{"formula": "hexagonal Si2 Ta1", "sg": "P6_222, no. 180", "case": "Rh in solid solution, Δμi ≤ 0 and vacancy E_f ≥ 0 as the only bounds on the rich limits, no limits from other compounds", "xc": "RPBE on r²SCAN geometries", "remark": "the same calculation in r2SCAN missed its lab check; this route is in doubt", "Q (V_Ta mechanism, equilibrium, Ta-rich, from the most stable site) [eV]": 9.00, "equilibrium activation energy Q for diffusion via Ta vacancies in the Si-rich limit, measured from its lowest-energy site [eV]": 6.63}
{"formula": "Ta2C", "sg": "P-3m1", "case": "dissolved Rh, rich limits set by the pure elements or spontaneous vacancies, ignoring other compounds", "xc": "RPBE on r²SCAN geometries", "remark": "the same calculation in r2SCAN missed its lab check", "Q (V_Ta mechanism, equilibrium, Ta-rich, from the most stable site) [eV]": 7.70, "equilibrium activation energy Q for diffusion via Ta vacancies in the C-rich limit, measured from its lowest-energy site [eV]": 6.70}
{"formula": "trigonal N1 Ta2", "sg": "P-31m, no. 162", "case": "Na in solid solution, Δμi ≤ 0 and vacancy E_f ≥ 0 as the only bounds on the rich limits, no limits from other compounds", "xc": "optB86b-vdW on r²SCAN geometries", "remark": "the same calculation in r2SCAN missed its lab check", "Q (V_Ta mechanism, equilibrium, Ta-rich, from the most stable site) [eV]": 6.35, "equilibrium activation energy Q for diffusion via Ta vacancies in the N-rich limit, measured from its lowest-energy site [eV]": 4.80}